First-principles data

r2SCAN+U gives iron(II) tantalate (FeTa$_2$O$_6$) [No. 60] an average Bader volume per Fe atom of 9.5 Å^3, an average Bader volume per Ta atom of 9.3 Å^3 and an average Bader volume per O atom of 12.7 Å^3.
r²SCAN gives RuZn$_2$Zr [No. 59] an average Bader volume per Zr atom of 13.4 Å^3, an average Bader volume per Ru atom of 20.1 Å^3 and an average Bader volume per Zn atom of 14.4 Å^3.
r2SCAN+rVV10 gives C14H10O6S [P21/m] an average Bader volume per C atom of 9.6 Å^3, an average Bader volume per H atom of 4.8 Å^3, an average Bader volume per O atom of 17.1 Å^3 and an average Bader volume per S atom of 6.8 Å^3.
r2SCAN+rVV10 gives KRb2SbSe4 [I-42m] an average Bader volume per Rb atom of 28.3 Å^3, an average Bader volume per K atom of 22.7 Å^3, an average Bader volume per Sb atom of 22.4 Å^3 and an average Bader volume per Se atom of 41.6 Å^3.
r²SCAN gives Ca2YScSe4 [P2/m] an average Bader volume per Ca atom of 13.6 Å^3, an average Bader volume per Y atom of 15.8 Å^3, an average Bader volume per Sc atom of 12.3 Å^3 and an average Bader volume per Se atom of 33.8 Å^3.
r2SCAN+U+rVV10 gives CdCl$_6$K$_2$Ni [No. 166] an average Bader volume per K atom of 23.1 Å^3, an average Bader volume per Cd atom of 14.9 Å^3, an average Bader volume per Ni atom of 10.0 Å^3 and an average Bader volume per Cl atom of 30.1 Å^3.
r2SCAN+rVV10 gives antimony(III) phosphate (SbPO$_4$) [No. 11] an average Bader volume per Sb atom of 18.2 Å^3, an average Bader volume per P atom of 2.8 Å^3 and an average Bader volume per O atom of 14.9 Å^3.
r²SCAN gives GaPd$_8$Se$_2$ [No. 2] an average Bader volume per Pd atom of 16.2 Å^3, an average Bader volume per Ga atom of 11.5 Å^3 and an average Bader volume per Se atom of 15.9 Å^3.